Crystal	Symmetry	System	Theory	Remark	Result
hexacoordinate site on the (01-12) face of GaF<sub>3</sub>	-	reaction Ga* + F* + H(Me2amd)(g) → Ga(Me2amd)* + HF(g) (Me2amd = N,N'-dimethylacetamidinate) at a top Ga atom (originally bonded to 6 F), surface area of 2.01 nm² per cell	rev-vdW-DF2//r²SCAN+rVV10	not checked against measurements	energy change on ligand uptake -1.42 eV
amorphous GaZnO_x (Ga/Zn = 1/5)	-	Zn atom (bonded to 5 O at 1.99 to 2.23 Å), undefected host, quenched structure no. 6	LAK on r²SCAN geometries	such values missed their lab check; a learned potential made the glass	⁶⁷Zn quadrupole coupling C_Q (eQV_zz/h) -11.9 MHz
F_N substitutional defect in the TiN(001)/m-HfO<sub>2</sub>(010)/TiN(001) heterostructure with 7.5 O/nm² in excess	-	at interface 1 in the electrode's terminating plane, bound to 5 Ti, defect density 9.4×10¹³ per cm²	r²SCAN	one site in one model; includes a wider rearrangement of the stack; only its sign was checked against measurements	electron barrier shift (positive for an increase in effective work function) 0.06 eV
β-Si<sub>3</sub>N<sub>4</sub>(0001) with NH<sub>2</sub> and NH coverages of 6.0 and 6.0 nm⁻²	-	etch step (*N)2SnF2 + HCl(g) → (*N)SnClF2 + *NH (HCl breaking the Sn-N back bond; once the site has reacted with 1 HF; Sn in place of the reacting Si atom; the site also has a dative bond to *NH2), simulation cell of 1.50 nm²	rev-vdW-DF2//r²SCAN+rVV10	not checked against measurements; a proton is already shared or passed in the adsorbed state	reactant adsorption energy (negative if bound) -1.08 eV
Si(110):H (1 H per top Si)	-	etch step (*Si)(*SiH)2SiF + F(g) → (*SiH)2SiF2 + *Si• (F• breaking the Si-Si back bond), simulation cell of 1.25 nm²	r²SCAN+rVV10	this method missed its lab check on barriers; for an etchant aimed at that atom, though a free one may go elsewhere; no saddle was found; semilocal DFT tends to lower or remove radicals' barriers	activation energy relative to the start of the reaction path 0.00 eV
cubic lanthana	Ia-3, No. 206	tungsten dopant on a lanthanum site (W<sub>La</sub>), 24d Wyckoff site with 6 oxygen neighbors, average site–O distance 2.45 Å	HSE	a charge may not be stable	q<sub>min</sub> (lowest stable charge state) -2 e
rhombohedral YOF	R-3m	Nb on Y's site, with the pure elements as reservoirs	HSE	a hybrid suits this metal reservoir poorly; not checked against measurements	defect formation energy at the valence band maximum (q = -3) 23.58 eV
(111)-oriented polar orthorhombic Hf<sub>0.5</sub>Zr<sub>0.5</sub>O<sub>2</sub> (space group Pca2_1) between short-circuited (0001)-oriented ruthenium electrodes	-	6 cation planes thick, ordered alloy, hcp Ru strained to fit the film, abrupt single-domain model, polarization counted from cubic fluorite, with Ta in place of the metal of the electrode's first plane at its top interface, polarized toward the top interface, at the interface that the polarization points away from	r²SCAN+rVV10	not checked against measurements; the film became distorted at an interface	O(film)–Ru(electrode) contacts per unit interface area 11.0 per nm²; shortest O(film)–Ru(electrode) distance 1.99 Å; average O(film)–Ru(electrode) contact distance 2.19 Å; Zr(film)–Ru(electrode) contacts per unit interface area 17.7 per nm²; shortest Zr(film)–Ru(electrode) distance 2.92 Å; average Zr(film)–Ru(electrode) contact distance 3.40 Å
gas-phase reaction Hf(N(CH3)2)3Cp + Si(NH2)4 → Hf(N(CH3)2)2(NH2)Cp + Si(NH2)3(N(CH3)2)	-	second reactant: a molecular model of an amino group; surface modeled: silicon nitride	ωB97X-D3(BJ)	-	S(TS) − ΣS(isolated starting reactants) at 298 K and 1 bar for step 1 of 2 on the singlet path -229.3 J/(mol K); zero-point energy contribution to the transition-state enthalpy relative to the separated reactants (singlet pathway, step 1 of 2) 10.9 kJ/mol
CuInP2S6-type monolayer of CuBiP2S6 at the transition state of uniform polarization reversal	-	the polar form is taken with its dipole pointing up, doped by two symmetric gates, carriers at 300 K, atoms held fixed	LDA	not checked against measurements	electronic free energy relative to its polar form with 10×10¹³ holes per cm² 62.10 meV per 10-atom cell; electronic free energy relative to its polar form with 3×10¹³ holes per cm² 123.96 meV per 10-atom cell; electronic free energy relative to its polar form with 1×10¹³ holes per cm² 149.02 meV per 10-atom cell; electronic free energy relative to its polar form with no carriers 163.00 meV per 10-atom cell; electronic free energy relative to its polar form with 1×10¹³ electrons per cm² 156.02 meV per 10-atom cell; electronic free energy relative to its polar form with 3×10¹³ electrons per cm² 142.60 meV per 10-atom cell
Si(001) with an overlayer of HfO<sub>2</sub>	-	O atom (bonded to 2 Hf at 1.90 to 2.03 Å with an angle of 127°; 4.1 Å from the defect's centre; 2.4 Å into the amorphous HfO2 from the interface) at an O vacancy (charge +1; spin moment 1 μB; 3.2 Å into the amorphous HfO2 from the interface) in a stack	PBEsol ΔSCF on HSE06 geometries	atoms' shifts narrowly missed their lab check; one small model of the interface	final-state component of the O 1s CLS vs. the same atom in the defect-free cell -0.10 eV
bare Au(111)	-	ordered monolayer of C6H6O (R-OH → RO* + ½ H2, R = phenyl), 3.43 molecules per nm², 1 per cell	BEEF-vdW on rev-vdW-DF2 geometries	this kind of calculation missed its lab check; such changes were mostly too negative; without the herringbone reconstruction	overlayer-induced change in work function ΔW -0.28 eV
aqueous Si(OH)F<sub>2</sub>-GeH<sub>3</sub> + F⁻ reaction (Si–Ge cleavage, SiGe cluster model)	-	associative pathway, 3 additional explicit waters, etchant concentration 1 mol/L	r²SCAN-D4/SMD//B3LYP-D4	this method missed its lab check; the change with temperature is unreliable; ωB97M-V's barriers for Ge and SiGe are far above those from measured etch rates	per-bond log10 TST rate (rate in s⁻¹) for 1 M etchant at T = 80 °C 5.9
an antiparallel bilayer of CdCl2 on ZrSe2 in AbC BaC stacking	-	sites lettered from the bottom, anions in capitals, strained to a common lattice	r²SCAN+rVV10	not checked against measurements	valence-band maximum (VBM) at Γ vs. vacuum above the slab -5.970 eV; fraction of the VBM probability density in layer 1 from the bottom 100 %; fraction of the VBM probability density in layer 2 from the bottom 0.00 %; energy of the conduction band bottom at M with the top-side vacuum level set to zero -5.116 eV; fraction of the CBM state localized on layer 1 from the bottom 100 %; fraction of the CBM state localized on layer 2 from the bottom 0.00 %
adsorbed Si<sub>2</sub>Cl<sub>6</sub> on the hydroxylated (001) surface of monoclinic HfO<sub>2</sub>, with 7.6 bridging OH groups per nm²	-	undissociated, 0.95 molecules/nm²	r²SCAN+rVV10	partly dissociated, with a bond stretched by over 18%	adsorbate net charge from Bader analysis 0.07 e; ΔE<sub>vac</sub> on adsorption 0.51 eV
Ge4Se3S	P-1	interstitial Pt, an ordered alloy, with the pure elements as reservoirs	HSE	a lower state may be missing; a hybrid suits this metal reservoir poorly; not checked against measurements	defect formation energy at mid-gap 0.01 eV; ground-state defect charge for E<sub>F</sub> − E<sub>V</sub> = E<sub>g</sub>/2 0.00 e; defect formation energy at the valence band maximum (q = +2) -0.52 eV; defect formation energy at the valence band maximum (q = 0) 0.01 eV